Computed values

tetragonal HfO8Si2Zr in I-4m2, N_O center (site 1 of 2), 12.5% N by PBE -> total magnetic moment per cell 1 μ_B
rhombohedral Al2LaO6Y in R32, Ba_Y center, 1 in 4 by PBE -> calculated widest DOS gap near the Fermi level EF 4.327 eV, calculated gap between the highest occupied and lowest unoccupied levels 0.000 eV
(11-20)-oriented rhombohedral CdHgS5Zn3 surface in R3m, 7.8 Å film by PBE -> calculated band gap Eg 1.81 eV
trigonal AsClTi in P3m1, neutral V_Ti center, under +1% of biaxial strain in the (0001) plane, 27-atom cell by PBE+D3(BJ) -> calculated gap between the highest occupied and lowest unoccupied levels 0.141 eV
(0001)-oriented hcp Ag surface in P6_3/mmc, 9.6 Å film by LDA -> N(E) within ~0.2 eV of EF 0.308 states/eV per atom
(010)-oriented monoclinic ordered Hf0.5Zr0.5O2 surface in Pc, 15.7 Å film by LDA -> IP 7.61 eV
trigonal Ca2HN in P-3m1, C_N center, 1 in 9 by RPBE+D3 (remark: doubtful: it includes the strain energy of another functional's geometry) -> substitutional energy 3.82 eV
trigonal CGe3 in P3m1, neutral V_Ge center (site 2 of 6), 32-atom cell by PBEsol -> N(E) within ~0.4 eV of EF 0.167 states/eV per atom